| Crystal | Space group | Case | Method | Result |
|---|---|---|---|---|
| Ga4Se3S | C2/m | - | r2SCAN+D3(BJ) | length of lattice vector a 32.60 Å; unit cell dimension b 3.711 Å; c 6.422 Å; D_calc 4.771 g/cm³; nearest-neighbor distance averaged over all atoms 2.405 Å; cell angle beta (conventional cell) 101.1 ° |
| Mg3CdS2Se2 | Cmm2 | - | hybrid DFT (HSE06) | length of lattice vector a 8.268 Å; unit cell dimension b 8.286 Å; c 5.847 Å |
| Ti23PbAl8O4 | P4mm | - | DFT (r2SCAN) | length of lattice vector a 8.160 Å; c 8.286 Å |
| Hf2Ta3Si4 | P21/c | - | DFT (r2SCAN) | length of lattice vector a 6.823 Å; unit cell dimension b 6.817 Å; c 6.663 Å |
| SbFeO2F2 | C2/c | Ge(Sb) center, 1 in 6 | DFT (r2SCAN) | length of lattice vector a 11.97 Å; unit cell dimension b 5.024 Å; c 5.452 Å; average distance from the impurity site to the 4 nearest atoms 1.792 Å; volume change per atom 0.864 % |
| K2TiO3 | Cmcm | Zr(Ti) center, 1 in 6 | hybrid DFT (HSE06) | length of lattice vector a 10.16 Å; unit cell dimension b 6.986 Å; c 5.523 Å; average distance from the impurity site to the 5 nearest atoms 2.031 Å; volume change per atom 2.302 % |
| AgCu3Al6 | P3m1 | - | DFT (r2SCAN) | length of lattice vector a 4.162 Å; c 10.21 Å |
| Pt6CuSb | P4/mmm | Rh(Pt) center (next to 4 Cu and 8 Pt), 1 in 24 | DFT (r2SCAN) | length of lattice vector a 3.934 Å; c 7.991 Å; average distance from the impurity site to the 12 nearest atoms 2.732 Å; volume change per atom -0.233 % |
| Hf10PtSb5 | C2 | - | DFT (r2SCAN) | length of lattice vector a 12.32 Å; unit cell dimension b 10.99 Å; c 5.577 Å |
| Ca2Cu3Ga2 | C2/m | Li(Ga) center, 1 in 8 | DFT (r2SCAN) | length of lattice vector a 10.75 Å; unit cell dimension b 3.997 Å; c 6.937 Å; average distance from the impurity site to the 5 nearest atoms 2.512 Å; volume change per atom 0.111 % |
| CrPt4Ni3 | C2/m | Li(Ni) center (next to 4 Ni and 8 Pt), 1 in 12 | DFT (r2SCAN) | length of lattice vector a 5.419 Å; unit cell dimension b 5.419 Å; c 7.787 Å; average distance from the impurity site to the 12 nearest atoms 2.671 Å; volume change per atom 0.041 % |
| ordered Hf0.5Zr0.5SSe | P3m1 | - | r2SCAN+D3(BJ) | length of lattice vector a 3.708 Å; c 24.13 Å |